* ZnCaSrSb$_{2}$ (Cmc2$_{1}$, no. 36): r2SCAN+rVV10 Sr a-axis RMS displacement at 298 K 0.105 Å, root-mean-square displacement of strontium atoms along b at 298 K 0.100 Å, root-mean-square displacement of strontium along the c axis at 298 K 0.155 Å, Ca a-axis RMS displacement at 298 K 0.098 Å, root-mean-square displacement of calcium atoms along b at 298 K 0.117 Å, root-mean-square displacement of calcium along the c axis at 298 K 0.095 Å
* SrLaScO4 (Cmc21), electrons: HSE06 + SOC Seebeck coefficient at 600 K and a carrier concentration of 1e+18 cm⁻³ -602 uV/K, Seebeck coefficient at 600 K and a carrier concentration of 1e+19 cm⁻³ -405 uV/K, Seebeck coefficient at 600 K and a carrier concentration of 1e+20 cm⁻³ -222 uV/K, Seebeck coefficient at 600 K and a carrier concentration of 1e+21 cm⁻³ -90 uV/K